{"formula": "Sr3La3ScSe8", "sg": "R-3m", "xc": "r2SCAN+rVV10", "optical reflectivity R at 450 nm [%]": 18, "optical reflectivity R at 550 nm [%]": 13, "optical reflectivity R at 633 nm [%]": 12, "optical reflectivity R at 650 nm [%]": 13}